Simulation summary

We ran r²SCAN on CuY$_2$Ge$_4$O$_{12}$ [P$\bar{1}$] and found that its compression modulus is 102 GPa.
We ran r²SCAN on GaRuF6 [R-3] and found that its compression modulus is 47 GPa.
We ran r²SCAN on NiGdSi$_2$ [Cmcm] and found that its compression modulus is 128 GPa.
We ran r2SCAN+rVV10 on EuBr$_3$·6H$_2$O [P2/c] and found that its compression modulus is 22 GPa.
We ran r²SCAN on Ca6ZrS8 [Fm-3m] and found that its compression modulus is 55 GPa.
We ran r²SCAN on Sn$_3$Rh$_6$SrAs [P$\bar{6}$m2] and found that its compression modulus is 155 GPa.
We ran r²SCAN on Ca2GaSi [Amm2] and found that its compression modulus is 49 GPa.
We ran r²SCAN on AlAg$_2$CaF$_8$ [P2/m] and found that its compression modulus is 33 GPa.
We ran r²SCAN on Ir$_7$Mo [Fm$\bar{3}$m] and found that its compression modulus is 369 GPa.
We ran r2SCAN+U on V$_3$CrZn$_2$O$_8$ [R$\bar{3}$] and found that its compression modulus is 191 GPa.
When Ir$_3$ScLa$_2$Ge$_4$ [P$\bar{4}$m2] is calculated with r²SCAN, the compression modulus is 132 GPa.
We ran r²SCAN on Pt$_9$LaSr$_2$ [R$\bar{3}$m] and found that its compression modulus is 158 GPa.
We ran r²SCAN on InZnAg$_2$ [P4/mmm] and found that its compression modulus is 82 GPa.
We ran r²SCAN on ZnAu$_2$MgSr [I$\bar{4}$m2] and found that its compression modulus is 64 GPa.
We ran r²SCAN on HfCrP [P-62m] and found that its compression modulus is 166 GPa.
We ran r²SCAN on AlIn$_2$Y$_2$ [C2/m] and found that its compression modulus is 67 GPa.
We ran r²SCAN on NbZr$_2$C$_2$ [C2/m] and found that its compression modulus is 183 GPa.
When YSn2Ge [P4/mmm] is calculated with r²SCAN, the compression modulus is 68 GPa.
When Eu$_2$GeB$_2$O$_8$ [Pbcn] is calculated with r²SCAN, the compression modulus is 133 GPa.
We ran r²SCAN on AlRu$_2$LaC [Cmcm] and found that its compression modulus is 145 GPa.
When RhMnLa$_2$Si$_4$ [Amm2] is calculated with r²SCAN, the compression modulus is 105 GPa.
When AlPd$_6$Nb [P4/mmm] is calculated with r²SCAN, the compression modulus is 198 GPa.
We ran r²SCAN on Sc2NbRu3 [Cmmm] and found that its compression modulus is 184 GPa.
When Y$_2$Si$_3$O$_3$N$_4$ [P$\bar{4}$2$_1$m] is calculated with r²SCAN, the compression modulus is 171 GPa.